Simulation summary

[DD-RSH-CAM] monoclinic HfO2 (space group P21/c), interstitial F (remark: a lower state may be missing; the guest may have taken a host atom's site; this method missed its lab check): (+/-) defect level above the top of the valence band = 2.56 eV, (+/-) defect level below the bottom of the conduction band = 4.22 eV
[r2SCAN meta-GGA] 4H-SiC, cobalt-on-silicon substitution, on the hexagonal site of Si, net spin 4 μB at charge -1 and 3 μB at charge -2 (remark: the spin is unsure; this method missed its lab check): (-/2-) defect level above the top of the valence band = 1.65 eV, (-/2-) defect level below the bottom of the conduction band = 0.96 eV
[HSE06 hybrid DFT] H interstitial inside the layer of free-standing monolayer 2H-MoS2 (remark: the same atoms are lower as another defect; such values missed their lab check): (+/0) defect level above the top of the valence band = 1.48 eV, (+/0) defect level below the bottom of the conduction band = 0.74 eV, absolute (+1/0) transition level (vacuum level = 0) = -4.90 eV